DFT results

The (010) surface plane of Al₆P₂As₃Sb (space group Cm, no. 8) (6.1 Å thin film) was studied in PBE, where its E_surf equals 0.69 J/m². Within r²SCAN, the (111) surface plane of vacancy-ordered double perovskite K₂PtBr₆ (18.3 Å thin film) is found to have an E_surf of 0.08 J/m². The (100) surface plane of TiIrO₄ (space group Cmmm, no. 65) (12.7 Å thin film) was studied in LDA, where its E_surf equals 1.70 J/m². Within ADP (force field), the (110) surface of Nb (space group Im-3m) (9.2 Å film) is found to have an E_surf of 1.60 J/m². Measurements on Nb (Im-3m) find a mean surface energy of 2.1 J/m² (high temperature, printed temperature unit doubtful). Within rev-vdW-DF2, the (10-10) surface plane of Ta₂NbC₃ (space group P-3m1, no. 164) (5.4 Å thin film) (remark: doubtful: it includes the strain energy of another functional's geometry) is found to have an E_surf of 3.76 J/m². The (100) surface plane of Ru₃Co₄ (space group C2/m, no. 12) (4.1 Å thin film) was studied in r²SCAN (remark: doubtful: it includes the strain energy of another functional's geometry), where its E_surf equals 2.86 J/m². Within revPBE, the (100) surface plane of SiHfO₄ (space group P4/nbm, no. 125) (5.0 Å thin film) (remark: doubtful: it includes the strain energy of another functional's geometry) is found to have an E_surf of 0.41 J/m². Within MACE-MPA-0 (machine-learned potential), the (100) surface plane of Ni₂GeSi (space group Pmn2₁, no. 31) (5.1 Å thin film) is found to have an E_surf of 1.59 J/m². The (110) surface plane of Al₂Ru (space group Fm-3m, no. 225) (12.2 Å thin film) was studied in PBE (remark: doubtful: it includes the strain energy of another functional's geometry), where its E_surf equals 1.45 J/m². The (001) surface plane of PdTeSe (space group C2/m, no. 12) (17.3 Å thin film) was studied in PBE, where its E_surf equals 0.35 J/m². Within SevenNet-0+D3(BJ) (machine-learned potential), the (11-20) surface plane of Ga₅P₂As₃ (space group R3m, no. 160) (3.9 Å thin film) is found to have an E_surf of 0.72 J/m². The (11-20) surface plane of TaWMo (space group P3m1, no. 156) (4.5 Å thin film) was studied in EAM (force field), where its E_surf equals 2.27 J/m². Within PET-MAD-S 1.6 (machine-learned potential), the (11-20) surface of B2NP (space group R3m) (7.2 Å film) is found to have an E_surf of 0.61 J/m². Within SCAN, the (111) surface plane of Al₂Ti (space group Fm-3m, no. 225) (17.8 Å thin film) (remark: doubtful: it includes the strain energy of another functional's geometry) is found to have an E_surf of 1.39 J/m². The (010) surface plane of WMo₃ (space group Immm, no. 71) (6.7 Å thin film) was studied in r²SCAN (remark: doubtful: it includes the strain energy of another functional's geometry), where its E_surf equals 3.20 J/m². Within PBE, the (100) surface of HfO2 (space group P42/nmc) (8.9 Å film) (remark: doubtful: it includes the strain energy of another functional's geometry) is found to have an E_surf of 1.43 J/m².